DFT results

- a free-standing (001) film of 6 cation layers cut from antipolar orthorhombic (Pbca) ZrO2, indexed on a 10.1 × 5.3 × 5.1 Å cell, with 5 H2O taken up on each face per 53 Å² cell: r2SCAN+rVV10 (remark: this method missed its lab check) surface energy (mean of both faces, relative to the crystal and free H2O at 0 K) -0.38 J/m2, energy change from the bare film (per H2O taken up, negative if favorable) -1.587 eV
- freestanding (010)-oriented HfO2 thin film 6 cation layers thick, cut from the ferroelectric orthorhombic Pca2_1 phase, polar axis c, at -1.5% biaxial strain, bare: one-shot HSE06 on r2SCAN+rVV10 orbitals and geometries (remark: not checked against measurements) surface energy (mean of both faces, relative to the equally strained crystal) 1.97 J/m2, energy relative to the bulk monoclinic (P21/c) phase without strain 619.2 meV per cation, energy of the equally strained crystal that it was cut from relative to the bulk monoclinic (P21/c) phase without strain 95.5 meV per cation
- freestanding (011)-oriented Hf0.5Zr0.5O2 thin film 12 cation layers thick, cut from the ferroelectric orthorhombic Pca2_1 phase, polar axis c, Hf and Zr in alternate planes, with 3 H2O taken up on each face and 1 × (H⁺ taken off on the positive face and H⁺ added on the negative face) per 37 Å² cell: r2SCAN+rVV10 (remark: not checked against measurements) surface energy (mean of both faces, relative to the crystal and free H2O at 0 K) -0.09 J/m2, energy relative to the bulk monoclinic (P21/c) phase and free H2O at 0 K 20.8 meV per cation, energy of the crystal that it was cut from relative to the bulk monoclinic (P21/c) phase 38.7 meV per cation